DFT results

According to DD-r²SCANH, InSc<sub>2</sub>YN<sub>4</sub> (P-42m) has a calculated bandgap energy of 3.2 eV.
According to HSE06, cubic perovskite barium metasilicate (Pm-3m) has a calculated bandgap energy of 3.3 eV.